compound; space group; method; result
AlGe₂LaPd; I4̄m2; r2SCAN meta-GGA; Fermi-level density of states 0.61 per eV per atom
IrMg₂Zn₂; C2/c; r2SCAN meta-GGA; "spectral reflectance R(λ) at 450 nm 49 %; spectral reflectance R(λ) at 550 nm 50 %; spectral reflectance R(λ) at 633 nm 54 %; spectral reflectance R(λ) at 650 nm 55 %"
Au₄Si₃Y₂Zn; P4̄m2; r2SCAN meta-GGA; formation energy per atom -0.62 eV atom⁻¹
Br₄Cl₂Cs₂Sn; C2/m; HSE06 hybrid DFT; calculated energy gap 2.77 eV